With PBE0-D3(BJ) on r2SCAN+rVV10 geometries, we obtain for the reaction Ta-O + H2S → Ta-SH + H-O of one molecule with one Ta-O bond in amorphous phase of Ta2O5 (at one 1.87 Å bond picked as typical, with the attacked Ta bonded to 6 O, and the leaving O to 2 Ta at an angle of 135° to the bond) (remark: a learned potential made the glass; the molecule splits at another bond first; the attacked bond doesn't fully break) a calculated gap of the cell at Γ (in the product) of 4.79 eV.

Calculations on N on O's site next to Zn on In's site in bixbyite In2O3 (space group Ia-3) (charge +4, C1 symmetry, local vibrational mode: the 2nd highest of 4 found about its light atoms, mainly a stretch of O-N) with HSE06 at r2SCAN's lattice (remark: its lab check passed, but had no case like this; the defect has a further local mode, which wasn't calculated) yield a harmonic wavenumber of 1441 cm-1.

With rev-vdW-DF2, we obtain for the SiI2-elimination step cyclo[C(CH3)(SiI2)CHCHCHCH]* → (MeCp)* + SiI2* on an Si-terminated HfSi(210) slab (cell axes ordered b < c < a) (remark: not checked against measurements) a reaction energy (each species adsorbed separately) of -0.55 eV.

Calculations on the fourth transition state in the aqueous cleavage of the Si-N bond of Si(NH2)F2-N(SiH3)2 (a cluster model of silicon nitride) by F⁻ with NH4⁺ (3 further explicit waters, etchant at 1 mol/L, its parts already together, associative path; at this point: H transfer) with ωB97M-V/SMD//B3LYP-D4 yield a Si-N Wiberg bond order (bond to the leaving group) of 0.51, an intrinsic atomic orbital charge on the central Si of 1.89 e and an intrinsic atomic orbital charge on the leaving N of -1.19 e.